compound	space group	system	functional	remark	result
a-In–Ga–Zn–O with cation ratio In:Ga:Zn = 10:1:1	-	O atom (bonded to 4 In at 2.10 to 2.52 Å), pristine, quenched model 3	r²SCAN	such values missed their lab check; a learned potential made the glass	electric quadrupole coupling constant C_Q of the O-17 nucleus 2.69 MHz; EFG asymmetry parameter η 0.35
a-In–Ga–Zn–O with cation ratio In:Ga:Zn = 5:1:3	-	O atom (neighbours Zn at 2.08 Å (which has 4 O), In at 2.14 Å (5 O), In at 2.15 Å (5 O), In at 2.28 Å (6 O); 2.69 Å from the defect) at an O vacancy (charge 0; the missing O was bonded to 2 In and 2 Zn; nearest metals In at 1.4 Å, Zn at 1.8 Å, Zn at 2.6 Å, In at 2.6 Å and Zn at 3.1 Å)	HSE06 on r2SCAN geometries	such values missed their lab check; a learned potential made the glass	electric quadrupole coupling constant C_Q of the O-17 nucleus -2.99 MHz; EFG asymmetry parameter η 0.82
hydroxylated α-Al2O3(0001) (15.3 bridging OH/nm²)	-	band of the bend of OH bonded to two Al (the 2nd highest in wavenumber of 3 such; one mode per cell) at the reacting site before the step O-H* + Hf(MeCp)2Me(OMe) → O-Hf(MeCp)2(OMe)* + CH4, 1.4 nm² supercell	r2SCAN+rVV10	not checked against measurements; less sure, as it couples to atoms that were held	per-cell infrared absorption intensity for light polarized normal to the surface 0.1 km/mol
ZnInGaO4	R3m	point defect As_Ga, direction-averaged, ordered cell, neutral charge state, n_def = 1×10^20 cm^-3	r2SCAN + T-matrix and Boltzmann transport	this method missed its lab check; the real, disordered material conducts heat much less well; probably a little high, from the phonon mesh; rough, as an atom is too loosely held to be harmonic	lattice thermal conductivity suppression (1 − κL/κL,0) at 300 K 32 %; additional thermal resistivity at 300 K 19 m K/kW
breakdown of CH2NC already adsorbed on Al/Ir-terminated IrAl(110) into CH2* and CN*	-	-	optB88-vdW//rev-vdW-DF2	the same calculation in rev-vdW-DF2 missed its lab check	forward activation barrier from the adsorbed reactant 0.41 eV
B2* dissociation into 2 B* on the Al/Co-terminated CoAl(110) surface	-	-	harmonic transition-state theory on optB88-vdW//rev-vdW-DF2	the same calculation in rev-vdW-DF2 missed its lab check on barriers; the surface itself rearranges; the saddle has no imaginary mode on a rigid slab	log10 kf(200 °C) in s⁻¹ 11.0; log10 kf(300 °C) in s⁻¹ 11.4; log10 kf(400 °C) in s⁻¹ 11.7
interstitial O in amorphous In-Zn-O with an In/Zn atomic ratio of 5/1	-	-	HSE06 (relaxed in HSE06)	a learned potential made the glass; not checked against measurements, and a related check on crystals missed	std. dev. of the charge-state transition level ε(0/-2) over sites 0.16 eV; std. dev. of the charge-state transition level ε(0/-1) over sites 0.33 eV; std. dev. of the charge-state transition level ε(-1/-2) over sites 0.27 eV; σ[ε(0/-2) − EV] over sites 0.22 eV; σ[ε(0/-1) − EV] over sites 0.38 eV; σ[ε(-1/-2) − EV] over sites 0.28 eV
adsorbed CH3Cl on Ru(0001)	-	-	detailed balance with unit sticking on optB88-vdW//rev-vdW-DF2	the same calculation in rev-vdW-DF2 missed its lab check on binding energies	log10(k_des/s⁻¹) at 200 °C 8.5; log10(k_des/s⁻¹) at 300 °C 9.6; log10(k_des/s⁻¹) at 400 °C 10.3
B2 PdAl	-	-	r²SCAN	not checked against measurements	Sharvin conductance per unit area through the (001) plane 0.905 ×10¹⁵ S/m²; Sharvin conductance per unit area through the (110) plane 0.921 ×10¹⁵ S/m²; Sharvin conductance per unit area through the (111) plane 0.955 ×10¹⁵ S/m²; orientation-averaged ballistic conductance per unit area 0.924 ×10¹⁵ S/m²
wurtzite ZnO with Mg on 33.3% of the cation sites	-	(0001) film at +2% biaxial strain, one quasi-random Zn32Mg16O48 cell	LDA	not checked against measurements	a 3.269 Å; cell length c 4.993 Å
rhombohedral YOF	R-3m	interstitial N	DD-RSH-CAM	a lower state may be missing; the carriers may be the host's own; a charge may not be stable; the host's gap may be too wide; this method missed its lab check	(+3/+2) thermodynamic transition level above the valence band edge 2.16 eV; (+3/+2) thermodynamic transition level below the conduction band edge 6.36 eV
gaseous W(CO)(N2)	-	name: carbonyl(dinitrogen)tungsten	B2GP-PLYP-D3(BJ)//ωB97X-D3(BJ)	not checked against measurements	vertical detachment energy (VDE) of the anion 1.59 eV
gas-phase dissociative electron attachment e⁻ + Ge(OH)(hfac) → Ge(hfac) + OH⁻	-	hfac: hexafluoroacetylacetonato	PBE0-D3(BJ)//ωB97X-D3(BJ)	not checked against measurements	thermochemical threshold at 0 K 2.06 eV
monoclinic HfO2	P21/c	point defect Ir_i, total spin moment of 1 μB in the 0 charge state and 0 μB in the -1 charge state, with a metastable structure in the 0 charge state	HISS	one charge is never the lowest (negative U); such values missed their lab check	reorganization energy in charge state 0, from the optimized geometry of charge state -1 1.12 eV; Huang–Rhys factor in charge state 0, starting from the geometry of charge state -1 32; effective phonon energy ħΩ in charge state 0, along the 0/-1 configuration coordinate 29 meV; reorganization energy in charge state -1, from the optimized geometry of charge state 0 1.20 eV; Huang–Rhys factor in charge state -1, starting from the geometry of charge state 0 33; effective phonon energy ħΩ in charge state -1, along the 0/-1 configuration coordinate 31 meV
a-In–Ga–Zn–O with cation ratio In:Ga:Zn = 1:1:2	-	O atom (neighbours Zn at 1.94 Å (which has 4 O), Zn at 2.02 Å (4 O), Zn at 2.05 Å (4 O), In at 2.14 Å (6 O)), sample 4, generated by quenching, no defect introduced, smeared by 1 eV, energy axis anchored to the peak position measured for ZnO	r2SCAN with a full core hole	such values missed their lab check; a learned potential made the glass	O K-edge absorption threshold (taken at a cross-section of 0.25 Mb) 532.28 eV; spectral centroid Ec of the oxygen K-edge absorption in the range 528 to 548 eV 538.43 eV; oxygen K-edge absorption peak energy (1st of 3 peaks) 534.2 eV; position of the 2nd of 3 oxygen K-edge absorption peaks 538.9 eV; energy of the 3rd of 3 peaks in the O K-edge XAS spectrum 541.8 eV
H-terminated Si(110) (one H per top Si atom) with 9.6 H per nm² additionally adsorbed	-	surface unit cell of 1.25 nm²	HSE06//r2SCAN+rVV10	a rebuilt layer, which a real surface needn't reach; r2SCAN+rVV10 missed its lab check on level shifts	vacuum-level shift ΔE_vac from the unmodified surface, with the slab-interior potential as reference 0.07 eV